Q: What does optB88-vdW give for Sr2ScNbO6 (space group Fm-3m) (on the lattice of Sr2AlNbO6)?
A: The calculated smallest direct gap is 2.845 eV.

Q: What does DFT-HSE06 give for TiHfO4 (space group P2_1/m)?
A: The calculated band gap is 5.23 eV.
When TiHfO4 (orthorhombic, Pbcn) is measured, the optical gap is 3.42 eV (film, as deposited, indirect allowed transition, XPS Hf:Ti 0.48:0.52, optical absorption).

Q: What does optB88-vdW give for Au3PdPt8 (space group C2/m)?
A: The density of states within about 0.4 eV of the Fermi level is 1.209 states/eV per atom.

Q: What does MACE-MPA-0 (machine-learned potential) give for Ca2MgO3 (space group P-3m1)?
A: The formation energy is -2.94 eV/atom.